RPA@r2SCAN gives Zn2TiSnO6 (R3) (remark: doubtful: it includes the strain energy of another functional's geometry) a formation energy referenced to the R3c phases of ZnTiO3 and ZnSnO3 of 11.90 meV atom⁻¹.